How well do first-principles methods describe Y3CuGeSe7 (P63)?

Density
- calculated, r²SCAN+rVV10: 5.73 g/cm³
- calculated, HSE06: 5.68 g/cm³
- calculated, r2SCAN: 5.63 g/cm³
- expt.: 5.773 g/cm³ (hexagonal, calculated from X-ray cell)

Lattice constant a
- calculated, HSE06: 10.28 Å
- calculated, r2SCAN: 10.27 Å
- expt.: 10.237 Å (hexagonal)

Lattice constant c
- calculated, HSE06: 6.115 Å
- calculated, r2SCAN: 6.177 Å
- expt.: 6.057 Å (hexagonal)